With r2SCAN+rVV10, we obtain for Ca-doped, O-deficient tetragonal ZrO$_2$ (P42/nmc) with Ca on 3.12% of cation sites and compensating vacancies on 1.56% of O sites (film constrained in plane to the (001) net of the polar phase, biaxially strained by +1%, own lowest-energy orientation, alloy modeled by one Zr$_{31}$CaO$_{63}$ SQS) an average effective coordination number of Ca of 6.5, a mean Ca bond length of 2.338 angstrom, an average effective coordination number of Zr of 6.2, a mean Zr bond length of 2.143 angstrom, an average effective coordination number of O of 3.1 and a mean O bond length of 2.147 angstrom. Calculations on vacancy-compensated Ca-doped Pca2₁ Hf$_{0.5}$Zr$_{0.5}$O$_2$, Ca on 3.12% of cation sites and vacancies on 1.56% of O sites ((111) film, ε$_{xx}$ = ε$_{yy}$ = +1%, single SQS cell (Zr$_{16}$Hf$_{15}$CaO$_{63}$)) with r2SCAN+rVV10 yield an average effective coordination number of Ca of 6.0, a mean Ca bond length of 2.308 angstrom, an average effective coordination number of Hf of 6.7, a mean Hf bond length of 2.134 angstrom, an average effective coordination number of Zr of 6.6 and a mean Zr bond length of 2.148 angstrom. Calculations on Ca-doped, O-deficient tetragonal HfO$_2$ (P42/nmc) with Ca on 3.12% of cation sites and compensating vacancies on 1.56% of O sites (film constrained in plane to the (111) net of the polar phase, biaxially strained by 0%, own lowest-energy orientation, alloy modeled by one Hf$_{31}$CaO$_{63}$ SQS) with r2SCAN+rVV10 (remark: the tetragonal cell is distorted, and is tetragonal only on average) yield an average effective coordination number of Ca of 6.5, a mean Ca bond length of 2.336 angstrom, an average effective coordination number of Hf of 6.6, a mean Hf bond length of 2.132 angstrom, an average effective coordination number of O of 3.4 and a mean O bond length of 2.135 angstrom.